We ran PBEsol + spin-orbit coupling + Landauer transport on Cu at the Σ3 (112)[1-10] symmetric tilt grain boundary (coherent twin) in bcc W (substituting for W, 8.13 solute atoms per nm²) (remark: the same calculation in r2SCAN missed its lab check on pure metals' clean boundaries; the functionals differ widely on the added resistance; may not be converged) and found that its solute contribution to the specific grain boundary resistance is 0.15 fΩ m², its RA product is 1.34 fΩ m², its average electron reflection coefficient is 51.1 % and its Landauer conductance per unit cross-sectional area is 0.3824 ×10¹⁵ S/m².
We ran PBEsol + Landauer transport on W on the Si site at the Σ5 (310)[001] symmetric tilt GB in CaF₂-type CoSi2 (1.12 solute atoms per nm²) (remark: the same calculation in r2SCAN missed its lab check on pure metals' clean boundaries; a lower structure may exist; may not be converged) and found that its solute contribution to the specific grain boundary resistance is 0.11 fΩ m², its RA product is 2.34 fΩ m², its average electron reflection coefficient is 65.4 % and its Landauer conductance per unit cross-sectional area is 0.2795 ×10¹⁵ S/m².
When P substituting for Cu at the Σ5 (310)[001] symmetric tilt grain boundary in θ-CuAl2 (1.1 solute atoms per nm²) is calculated with PBEsol + Landauer transport (remark: the same calculation in r2SCAN missed its lab check on pure metals' clean boundaries; may include another fault beside the boundary; may not be converged), the solute contribution to the specific grain boundary resistance is 0.14 fΩ m², the RA product is 0.587 fΩ m², the average electron reflection coefficient is 36.0 % and the Landauer conductance per unit cross-sectional area is 0.6126 ×10¹⁵ S/m².
We ran LDA + Landauer transport on Co substituting for Si at the (101) twin boundary in MnP-type NiSi (0.99 solute atoms per nm²) (remark: the same calculation in r2SCAN missed its lab check on pure metals' clean boundaries; a lower structure may exist; what a magnetic solute adds depends strongly on the functional; may not be converged) and found that its solute contribution to the specific grain boundary resistance is 0.68 fΩ m², its RA product is 2.26 fΩ m², its average electron reflection coefficient is 58.9 % and its Landauer conductance per unit cross-sectional area is 0.2609 ×10¹⁵ S/m².